Simulation summary

* magnesium germanium nitride (MgGeN2) (P3m1): LDA bulk modulus 144 GPa
* Sc2GaAlO6 (Cm), at 2.5 GPa: PBE0 calculated smallest direct gap 6.237 eV
* ordered Hf0.5Ti0.5N (P-6m2), (11-20) plane strained biaxially by -1%: PBEsol lattice constant a 3.011 Å, lattice constant c 5.170 Å, density 10.32 g/cm³, mean distance to the nearest neighbour 2.144 Å, shortest distance from Hf to its first shell of neighbours 2.194 Å, longest distance from Hf to its first shell of neighbours 2.208 Å
* InGa2Sb3 (P3m1): PBEsol volume 30.4 Å³ per atom
* ZrSiC2 (R3m): PBEsol formation energy 0.03 eV per atom
* TiWCr2C2 (P4mm), +0.75% strain applied along the [110] axis: PBEsol density of states within about 0.2 eV of the Fermi level 0.604 states/eV per atom, energy relative to the unstrained cell 0.987 meV/atom, uniaxial stress, positive in tension 4.220 GPa
* silicon carbide (SiC) (I-4m2), (001) plane strained biaxially by +1%: r²SCAN (remark: doubtful) energy relative to the unstrained cell 1.139 meV/atom
* NaKH2O2 (Pm): PBEsol mean distance from the K site to its 10 nearest neighbours 2.749 Å